DFT results

formula; symmetry; system; theory; remark; result
Ca2GaNbO6; I4/m; -; mTASK; doubtful; directional harmonic mean hole mass ⟨1/m_h*⟩⁻¹ 1.958 m₀
Ba2LaSbO6; R-3; -0.5% biaxial strain in the (0001) plane; rSCAN; -; "directional harmonic mean hole mass ⟨1/m_h*⟩⁻¹ 7.565 m₀; elastic strain energy 0.642 meV per atom; average in-plane stress (σ_xx + σ_yy)/2 (tensile > 0) -1.079 GPa"
La5AgS8; I-4, No. 82; (100) plane strained biaxially by -0.8%; DFT-r2SCAN; doubtful; directional harmonic mean hole mass ⟨1/m_h*⟩⁻¹ 1.129 m₀
CuInSi2O6; R3, No. 146; (0001) plane strained biaxially by +0.5%; DFT-PBEsol; doubtful: the gap is so narrow that the bands may be inverted; directional harmonic mean hole mass ⟨1/m_h*⟩⁻¹ 3.841 m₀
LaLuCu2O4; P-3m1, No. 164; -; GAM; doubtful; directional harmonic mean hole mass ⟨1/m_h*⟩⁻¹ 3.224 m₀
RbLiH2Br2Cl2; C2; -2.4% uniaxial strain along [010]; DFT-PBEsol; -; directional harmonic mean hole mass ⟨1/m_h*⟩⁻¹ 1.517 m₀
Sr2YBiO2Te3; Cm, No. 8; -; DFT-r2SCAN; -; directional harmonic mean hole mass ⟨1/m_h*⟩⁻¹ 0.575 m₀
CsCl-type caesium bromide; -; (110) plane strained biaxially by -2.4%; DFT-PBEsol; doubtful; directional harmonic mean hole mass ⟨1/m_h*⟩⁻¹ 1.009 m₀
Sr6AsP2At3; C2/m, No. 12; [100] axis strained uniaxially by -1%; DFT-r2SCAN; doubtful; directional harmonic mean hole mass ⟨1/m_h*⟩⁻¹ 0.829 m₀
elemental sulfur; Pnnm, No. 58; at 6 GPa; rev-vdW-DF2; -; directional harmonic mean hole mass ⟨1/m_h*⟩⁻¹ 0.870 m₀
C10H8BrNO2S; P-1, No. 2; -; DFT (LDA); doubtful; directional harmonic mean hole mass ⟨1/m_h*⟩⁻¹ 2.922 m₀
Al2Te2S3; C2/m, No. 12; same cell size and shape as Ga2Te2S3; r²SCAN+rVV10; -; directional harmonic mean hole mass ⟨1/m_h*⟩⁻¹ 0.251 m₀